First-principles data

Task: estimate the r²SCAN result for LiPbPuO5 (C2/c).
Answer: m*_DOS (electrons) 7.5 mₑ, N_C (300 K) 5.1e+20 cm⁻³, separation between the lowest conduction band and the next one of the same spin 0.05 eV, valence-band hole effective mass 3.1 mₑ, density of states effective mass of holes 5.6 mₑ and effective density of states at the valence band edge at 300 K 3.3e+20 cm⁻³

Task: estimate the HSE result for Na2CaP2O7 (P-1).
Answer: calculated lowest direct bandgap 6.97 eV and bandgap calculated with spin–orbit coupling (SOC) 6.92 eV

Q: What does r²SCAN give for Pd2Au3Sn2 (C2/m)?
A: The 4d orbital population per Pd atom (occupied states) is 9.4, the mean energy of the filled palladium 4d states measured from the Fermi level is -3.05 eV, the 5d orbital population per Au atom (occupied states) is 9.7, the mean energy of the filled gold 5d states measured from the Fermi level is -4.50 eV, the 5s orbital population per Sn atom (occupied states) is 1.5 and the mean energy of the filled tin 5s states measured from the Fermi level is -7.43 eV.

Q: What does r²SCAN give for LaZrIr (P4/nmm)?
A: The enthalpy of formation is -0.76 eV/atom.